DFT results

HSE06 gives the (110) surface of Ba2Zr3O8 (C2/m) (5.7 Å film) a surface energy of 0.9 J/m2.